DFT results

Compound, System, Functional, Remark, Chain tilt θt away from the perpendicular to the surface [degrees]
clean Co(0001) single-crystal surface, "ordered monolayer of the phosphonic acid C11H26NO3P (R-PO(OH)2 → RPO3H* + ½ H2, R = 11-aminoundecyl), 4.76 molecules per nm², 1 per cell", rev-vdW-DF2, this kind of calculation missed its lab check; such tilts were far too large, 21